Simulation summary

compound & symmetry & system & experiment & theory & remark & result \\
\hline
orthorhombic ordered In0.25Sc0.75N & Pmm2 & +3% biaxial strain in the (001) plane, other dimensions held & - & r²SCAN & - & mean nearest-neighbour distance 2.167 angstrom; minimum first-shell distance around Sc 2.121 angstrom; first-shell Sc bond distance (max.) 2.345 angstrom \\
trigonal TiS2 (titanium disulfide) & P-3m1 & +2.25% uniaxial strain along [11-20], other dimensions held & - & PBE+D3(BJ) & - & mean nearest-neighbour distance 2.406 angstrom; minimum first-shell distance around S 2.406 angstrom; first-shell S bond distance (max.) 2.423 angstrom \\
tetragonal ordered Si0.25Ge0.75 & P-4m2 & -3% biaxial strain in the (001) plane, other dimensions held & - & PBEsol & - & mean nearest-neighbour distance 2.369 angstrom; minimum first-shell distance around Ge 2.360 angstrom; first-shell Ge bond distance (max.) 2.398 angstrom \\
Bi2Se3 (bismuth selenide) & - & free-standing 2D crystal & - & LDA & - & mean nearest-neighbour distance 2.862 angstrom; height difference Δz between the highest and lowest atoms 6.943 angstrom; lattice constant a 4.070 angstrom; average distance from the Se site to its first coordination shell 2.925 angstrom \\
SrCaTi2O6 & Amm2 & - & - & r²SCAN & doubtful & mean nearest-neighbour distance 2.016 angstrom; average distance from the Ca site to its first coordination shell 2.434 angstrom \\
fluorite-type PtGa2 & Fm-3m & - & a = 5.92 Å (fluorite, 298 K) & PBEsol & - & mean nearest-neighbour distance 2.564 angstrom; lattice constant a 5.920 angstrom; average Ga-site bond length (4 nearest neighbors) 2.564 angstrom \\
cubic ordered InP0.5As0.5 & F-43m & -2.4% biaxial strain in the (001) plane, other dimensions held & - & PBEsol & - & mean nearest-neighbour distance 2.529 angstrom; minimum first-shell distance around As 2.557 angstrom; first-shell As bond distance (max.) 2.576 angstrom \\
orthorhombic BaZn2As2 & Pnma & +3% uniaxial strain along [100], other dimensions held & - & LDA & - & mean nearest-neighbour distance 2.636 angstrom; minimum first-shell distance around As 2.476 angstrom; first-shell As bond distance (max.) 2.579 angstrom \\
NbMoPt2 & Pm & +2% biaxial strain in the (001) plane, other dimensions held & - & r²SCAN & - & mean nearest-neighbour distance 2.784 angstrom; minimum first-shell distance around Nb 2.721 angstrom; first-shell Nb bond distance (max.) 2.965 angstrom \\
hexagonal PtSTe & P-6m2 & on the lattice of WSTe & - & PBE+D3(BJ) & - & mean nearest-neighbour distance 2.599 angstrom; average Pt-site bond length (6 nearest neighbors) 2.599 angstrom \\
Y3Ge6N11 & P4bm & +1.5% biaxial strain in the (001) plane, other dimensions held & - & PBEsol & - & mean nearest-neighbour distance 1.907 angstrom; minimum first-shell distance around N 1.789 angstrom; first-shell N bond distance (max.) 1.874 angstrom \\
monoclinic BaTiO3 (barium titanate) & Pm & +1.5% biaxial strain in the (001) plane, other dimensions held & - & PBEsol & doubtful & mean nearest-neighbour distance 2.101 angstrom; minimum first-shell distance around O 1.832 angstrom; first-shell O bond distance (max.) 2.023 angstrom \\
orthorhombic TaNb2C3 & Cmmm & on the lattice of TaNb2N3 & - & PBEsol & - & mean nearest-neighbour distance 2.182 angstrom; average C-site bond length (6 nearest neighbors) 2.189 angstrom \\
tetragonal SrFeNC2 & P4/mmm & on the lattice of SrFeNO2 & - & PBE & - & mean nearest-neighbour distance 2.061 angstrom; average C-site bond length (2 nearest neighbors) 1.997 angstrom \\
TiVO4 & Pmc21 & +2% biaxial strain in the (001) plane, other dimensions held & - & PBE & - & mean nearest-neighbour distance 1.851 angstrom; minimum first-shell distance around O 1.783 angstrom; first-shell O bond distance (max.) 2.003 angstrom \\
B6N5P & Cm & +2% biaxial strain in the (010) plane, other dimensions held & - & r²SCAN & - & mean nearest-neighbour distance 1.619 angstrom; minimum first-shell distance around P 1.806 angstrom; first-shell P bond distance (max.) 1.879 angstrom \\
trigonal HfTiSn2O8 & P3m1 & +1.5% uniaxial strain along [0001], other dimensions held & - & PBE & - & mean nearest-neighbour distance 1.892 angstrom; minimum first-shell distance around Hf 1.930 angstrom; first-shell Hf bond distance (max.) 1.959 angstrom \\
CuAu-I ordered InGaAs2 & P-4m2 & +1.6% biaxial strain in the (001) plane, other dimensions held & - & r²SCAN & - & mean nearest-neighbour distance 2.546 angstrom; minimum first-shell distance around In 2.645 angstrom; first-shell In bond distance (max.) 2.645 angstrom \\
orthorhombic InAl5As6 & Pmm2 & on the lattice of GaAl5As6 & - & PBEsol & - & mean nearest-neighbour distance 2.442 angstrom; average In-site bond length (4 nearest neighbors) 2.580 angstrom \\
cubic Si7C & P-43m & +3% uniaxial strain along [001], other dimensions held & - & PBE & - & mean nearest-neighbour distance 2.165 angstrom; minimum first-shell distance around Si 2.047 angstrom; first-shell Si bond distance (max.) 2.363 angstrom \\
rhombohedral InGaAl2O6 & R3 & +1.6% biaxial strain in the (0001) plane, other dimensions held & - & PBE & - & mean nearest-neighbour distance 1.960 angstrom; minimum first-shell distance around In 2.122 angstrom; first-shell In bond distance (max.) 2.306 angstrom \\
orthorhombic In7NP6 & Imm2 & +2.4% shear strain between [010] and [001] & - & PBEsol & - & mean nearest-neighbour distance 2.434 angstrom; minimum first-shell distance around In 2.185 angstrom; first-shell In bond distance (max.) 2.580 angstrom \\
trigonal BeZnSeTe & P3m1 & +1.5% biaxial strain in the (0001) plane, other dimensions held & - & PBE & - & mean nearest-neighbour distance 2.378 angstrom; minimum first-shell distance around Be 2.253 angstrom; first-shell Be bond distance (max.) 2.498 angstrom \\
Sn3PbS2Se2 & - & free-standing 2D crystal, +4.5% biaxial strain in its plane & - & PBEsol & - & mean nearest-neighbour distance 2.634 angstrom; height difference Δz between the highest and lowest atoms 2.760 angstrom; minimum first-shell distance around Pb 2.634 angstrom; first-shell Pb bond distance (max.) 3.247 angstrom \\